DFT results

1. hexagonal YNi3Si2 (space group P6/mmm, hexagonal): rev-vdW-DF2+U+SOC density of states within about 0.4 eV of the Fermi level 0.663 states/eV per atom
2. tetragonal Mg5Pd4In4 (space group I4/m, tetragonal): PBEsol formation energy -0.44 eV/atom
3. hexagonal TiVMo2N4 (11-20) surface (space group P-6m2, hexagonal), t_film = 5.6 Å: WC density of states within about 0.2 eV of the Fermi level 0.666 states/eV per atom
4. monoclinic Ga8PAs6Sb (space group Pm, monoclinic), neutral P on the Ga site (site 7 of 8), 32-atom simulation cell: r2SCAN+SOC calculated gap between filled and empty levels 0.000 eV
5. orthorhombic In2AlSb3 (space group Cmc21, orthorhombic): r2SCAN calculated band gap 0.00 eV
6. monoclinic Sc5SiS5 (space group C2/m, monoclinic), Lu incorporated on the Sc sublattice (site 1 of 3), substituted fraction x = 1/20: r2SCAN+SOC (remark: doubtful: it includes the strain energy of another functional's geometry) substitution energy -0.08 eV
7. tetragonal NbVB (001) surface (space group I4/mmm, tetragonal), t_film = 6.5 Å: PBEsol work function 3.67 eV
8. CoAuCuSn3 (space group P-3m1), Fe substituting for Cu, 1 in 6: LDA density of states within about 0.4 eV of the Fermi level 0.574 states/eV per atom, largest spin moment on one atom 1.748 μB
9. cubic TaNbMoRh (space group F-43m, cubic), Ag incorporated on the Rh sublattice, substituted fraction x = 1/8: LDA density of states within about 0.4 eV of the Fermi level 0.891 states/eV per atom
10. orthorhombic HfNb2TiO8 (010) surface (space group Imm2, orthorhombic), t_film = 10.1 Å: r2SCAN+rVV10 (remark: doubtful: a label or description may not fit the structure that was computed) work function 4.25 eV
11. rhombohedral Mg2HfGeO6 (space group R3, rhombohedral): HSE06 formation energy -2.77 eV/atom
12. hexagonal CaZnGe (space group P63/mmc, hexagonal): r2SCAN+rVV10 formation energy -0.63 eV/atom